DFT results

crystal; case; theory; remark; SD of the initial-state Se 3d CLS over atomic sites [eV]
h-BN on monolayer WSe2; mean line of the regular Se atoms inside the monolayer WSe2 in a stack; PBEsol on HSE06+D3(BJ) geometries; one small model of the interface; 0.00